{"compound": "Rb₂PbSeS", "space_group": "P2₁/m", "method": "r2SCAN+rVV10", "absolute value of eQV_zz/h at the sulfur nucleus [MHz]": 17.4, "highest S NQR frequency [MHz]": 8.75}
{"compound": "Na₂LiCuO₂", "space_group": "P4₂/mnm", "method": "DFT (r2SCAN)", "absolute value of eQV_zz/h at the lithium nucleus [MHz]": 0.647, "highest Li NQR frequency [MHz]": 0.324, "zz component of the Cu electric-field-gradient tensor in its principal axis system [×10²¹ V/m²]": -10.3, "EFG asymmetry parameter η at the Cu site": 0.10, "absolute value of eQV_zz/h at the copper nucleus [MHz]": 54.9, "highest Cu NQR frequency [MHz]": 27.5}
{"compound": "stannite Cu₂MnSnS₄", "space_group": "I4̄2m", "method": "DFT (r2SCAN)", "absolute value of eQV_zz/h at the sulfur nucleus [MHz]": 18.9, "highest S NQR frequency [MHz]": 9.47}
{"compound": "Zr3AlO", "space_group": "Cmcm", "method": "DFT (r2SCAN)", "absolute value of eQV_zz/h at the oxygen nucleus [MHz]": 0.867, "highest O NQR frequency [MHz]": 0.236}
{"compound": "CaLaPt₈Ga₂", "space_group": "P6/mmm", "method": "DFT (r2SCAN)", "absolute value of eQV_zz/h at the lanthanum nucleus [MHz]": 60.9, "highest La NQR frequency [MHz]": 13.1, "zz component of the Ga electric-field-gradient tensor in its principal axis system [×10²¹ V/m²]": -10.5, "EFG asymmetry parameter η at the Ga site": 0.00, "absolute value of eQV_zz/h at the gallium nucleus [MHz]": 43.3, "highest Ga NQR frequency [MHz]": 21.6}
{"compound": "GaGeI₃", "space_group": "Cmcm", "method": "r2SCAN+rVV10", "absolute value of eQV_zz/h at the germanium nucleus [MHz]": 6.45, "highest Ge NQR frequency [MHz]": 1.08}
{"compound": "LaIrCuGe₂", "space_group": "I4̄m2", "method": "DFT (r2SCAN)", "absolute value of eQV_zz/h at the copper nucleus [MHz]": 15.0, "highest Cu NQR frequency [MHz]": 7.52, "zz component of the Ge electric-field-gradient tensor in its principal axis system [×10²¹ V/m²]": 7.42, "EFG asymmetry parameter η at the Ge site": 0.94, "absolute value of eQV_zz/h at the germanium nucleus [MHz]": 35.2, "highest Ge NQR frequency [MHz]": 5.42}
{"compound": "Hf₂PtAl₃", "space_group": "P6₃/mmc", "method": "DFT (r2SCAN)", "absolute value of eQV_zz/h at the aluminum nucleus [MHz]": 3.90, "highest Al NQR frequency [MHz]": 1.14}